We ran hybrid DFT (HSE06) on TaNbWMo (space group F-43m) and found that its cell volume per atom is 16.6 Å^3/atom.
We ran r2SCAN+rVV10 on FrRbMnF5 (space group Pmmm) and found that its cell volume per atom is 20.1 Å^3/atom.
When V₇Ni (space group Im-3m) is calculated with DFT (r2SCAN), the lattice parameter along the a axis is 5.890 Å, the crystal density is 6.749 g cm⁻³ and the avg. NN distance rNN is 2.550 Å.
We ran BEEF-vdW on TaRuCo2 (space group P4/mmm) (+1.2% uniaxial strain along [100]) and found that its cell volume per atom is 13.1 Å^3/atom.
We ran DFT-PBEsol on Hf₂FeIn (space group P4/mmm) (remark: doubtful) and found that its optical extinction coefficient at a wavelength of 193 nm is 2.599.
When C₂H₆Hg (space group P2₁/c) (at 0.5 GPa) is calculated with rVV10, the conduction-band effective mass is 0.87 m₀.
When Pt₂PbGe₂ (space group P6₃/mmc) is calculated with DFT-PBEsol, the elastic tensor component C33 is 191.6 GPa, the elastic tensor component C44 is 40.64 GPa, the Poisson's ratio (Voigt–Reuss–Hill average) is 0.368, the polycrystalline longitudinal sound velocity is 3.631 km/s, the transverse acoustic velocity vT in polycrystalline form is 1.657 km/s and the Debye temperature ΘD from the average sound velocity is 206.5 K.
When Nb₂TiTa₂C₅ (space group R3m) is calculated with TASK, the calculated energy gap is 0.00 eV.
We ran rVV10 on C₃H₆N₈O₆ (space group P-1) (at 2 GPa) (remark: doubtful: the cell isn't fully relaxed) and found that its lowest q = 0 optical phonon frequency ν_opt (minus sign if imaginary) is 42.33 cm⁻¹.
When Mg₂Cu₂BiSb (space group P-4m2) is calculated with hybrid DFT (HSE06), the calculated energy gap is 0.00 eV.
When Sr3PbH2 (space group Cmcm) is calculated with hybrid DFT (HSE06), the calculated lowest direct bandgap is 0.504 eV, the harmonic mean of the directional hole effective masses is 0.428 m₀, the Voigt–Reuss–Hill shear modulus is 19.33 GPa, the modulus of elasticity (Hill average) is 47.08 GPa, the Poisson's ratio (Voigt–Reuss–Hill average) is 0.218 and the polycrystalline longitudinal sound velocity is 3.363 km/s.
We ran PET-OMat-S (machine-learned potential) on MnGa₂PO₈ (space group Cmmm) and found that its lowest q = 0 optical phonon frequency ν_opt (minus sign if imaginary) is 75.64 cm⁻¹.
When CsRb₂Ag₃As₂ (space group R-3m) (-3% biaxial strain in the (0001) plane) is calculated with DD-RSH-CAM, the calculated lowest direct bandgap is 2.183 eV.
When Nb₂Co₃Sn₂ (space group R3m) is calculated with DFT (r2SCAN), the density of states within about 0.2 eV of the Fermi energy is 0.333 states/eV per atom, the electron spin polarization in an energy window around EF is 91.03 % and the maximum atom-resolved spin moment is 1.468 μ_B.
We ran r2SCAN+D3(BJ)-ATM on HfTi3O8 (space group Immm) (+0.8% uniaxial strain along [100]) and found that its harmonic mean of the directional hole effective masses is 2.106 m₀, its strain energy is 0.865 meV/atom and its σ (uniaxial, tension positive) is 3.171 GPa.
We ran DFT (r2SCAN) on stannite-type Cu₂CdSiTe₄ (+2.4% biaxial strain in the (110) plane, other dimensions held) (remark: doubtful) and found that its conduction-band effective mass is 0.08 m₀.
When Sn₃Se₂Te (space group P-3m1) (on the lattice of Ge3Se2Te) is calculated with rev-vdW-DF2, the avg. NN distance rNN is 2.884 Å and the mean distance between the Sn site and its first-shell neighbors is 2.896 Å.
Experimentally, MnS (wurtzite, P63mc) at ambient pressure has an ordered moment of 5 μB (for Mn). We ran DFT (r2SCAN) on γ-MnS (at 2 GPa) (remark: not the ground state) and found that its maximum atom-resolved spin moment is 4.366 μ_B.
We ran r2SCAN+rVV10 on VMo₅ZrN₇ (space group R3m) (remark: doubtful) and found that its density of states within about 0.4 eV of the Fermi energy is 0.529 states/eV per atom, its electron spin polarization in an energy window around EF is 1.00 % and its maximum atom-resolved spin moment is 1.521 μ_B.
When Co₅Pd₃ (space group R3m) is calculated with PET-OMat-S (machine-learned potential), the elastic tensor component C44 is 65.75 GPa, the Poisson's ratio (Voigt–Reuss–Hill average) is 0.306, the polycrystalline longitudinal sound velocity is 5.308 km/s, the transverse acoustic velocity vT in polycrystalline form is 2.805 km/s and the Debye temperature ΘD from the average sound velocity is 399.7 K.
When α-TiAu (+3% biaxial strain in the (110) plane, other dimensions held) is calculated with DFT-PBEsol, the reflectivity at 589 nm is 57.51 %, the refractive index at 589 nm is 3.110, the optical extinction coefficient at a wavelength of 589 nm is 3.519, the refractive index at 193 nm is 1.288 and the optical extinction coefficient at a wavelength of 193 nm is 2.365.
We ran MS0 on Ge2H6O2S (space group Cmcm) (-2.25% uniaxial strain along [010]) and found that its calculated lowest direct bandgap is 3.672 eV.
When CaSnCl4 (space group C2/m) is calculated with hybrid DFT (HSE06), the calculated lowest direct bandgap is 3.956 eV.
When MgNdNi₂P₂ (space group P-3m1) is calculated with DFT-PBEsol, the total magnetic moment per atom is 0.52 μB/atom.